DFT results

alpha-quartz SiO2 (P3221), Ga on Si's site next to Zr on Si's site, charge 0, spin 1/2, about C1 symmetry, nucleus: Zr with 4 O at 1.90 to 2.05 Å, part of the defect, 2.05 Å from the atom with the most spin
functional: HSE
remark: HSE06, which gave the structure, may spread the hole too far; the isotropic part is numerically unsure by about 3 MHz; the isotropic part lacks core polarization
zirconium-91 principal hyperfine coupling (smallest in magnitude): 4.79 MHz
⁹¹Zr principal hyperfine coupling constant of intermediate magnitude: 22.0 MHz
⁹¹Zr principal hyperfine coupling constant of largest magnitude: 22.2 MHz

monoclinic ZrO2, Y–N complex (Y_{Zr}–N_{O}), charge +3, spin 1/2, on the O site with 3 Zr at a mean 2.09 Å, about C1 symmetry, nucleus: Zr with 6 O at 2.07 to 2.20 Å and 1 N at 2.42 Å, 2.42 Å from the atom with the most spin
functional: HSE
remark: the isotropic part is numerically unsure by about 3 MHz; the isotropic part lacks core polarization
zirconium-91 principal hyperfine coupling (smallest in magnitude): 6.07 MHz
⁹¹Zr principal hyperfine coupling constant of intermediate magnitude: 6.53 MHz
⁹¹Zr principal hyperfine coupling constant of largest magnitude: 8.35 MHz

ordered Hf0.5Zr0.5O2 (Pc), Ga–C complex (Ga_{Hf}–C_{O}), polar orthorhombic phase, Hf and Zr in alternate (001) planes, charge 0, spin 1/2, on the O site with 2 Hf and 1 Zr at a mean 2.11 Å, about C1 symmetry, nucleus: Zr with 7 O at 2.08 to 2.24 Å, 3.1 Å from the atom with the most spin
functional: HSE
remark: this charge is never the stable one; the isotropic part is numerically unsure by about 3 MHz; the isotropic part lacks core polarization
zirconium-91 principal hyperfine coupling (smallest in magnitude): -13.1 MHz
⁹¹Zr principal hyperfine coupling constant of intermediate magnitude: -13.5 MHz
⁹¹Zr principal hyperfine coupling constant of largest magnitude: -18.6 MHz

ferroelectric orthorhombic HfO2, Zr–Ti complex (Zr_{Hf}–Ti_{Hf}), charge -2, spin 1, about C1 symmetry, nucleus: Zr with 7 O at 2.03 to 2.35 Å, part of the defect, 3.67 Å from the atom with the most spin
functional: HSE
remark: hardly checked against measurements for such a metal; the isotropic part is numerically unsure by about 3 MHz; the electron may be partly the host's own; the isotropic part lacks core polarization
zirconium-91 principal hyperfine coupling (smallest in magnitude): 0.93 MHz
⁹¹Zr principal hyperfine coupling constant of intermediate magnitude: 1.34 MHz
⁹¹Zr principal hyperfine coupling constant of largest magnitude: 1.61 MHz

ZrSiO4 (I41/amd), La on Zr's site next to a vacancy of O, charge -2, spin 1/2, about Cs symmetry, nucleus: Zr with 7 O at 2.13 to 2.32 Å, with the most spin
functional: HSE
remark: hardly checked against measurements for such a metal; much of the isotropic part may be the PAW potential's error; the isotropic part is numerically unsure by about 3 MHz; the orbital term is left out, and may be large; the isotropic part lacks core polarization
zirconium-91 principal hyperfine coupling (smallest in magnitude): 6.57 MHz
⁹¹Zr principal hyperfine coupling constant of intermediate magnitude: 30.2 MHz
⁹¹Zr principal hyperfine coupling constant of largest magnitude: -39.3 MHz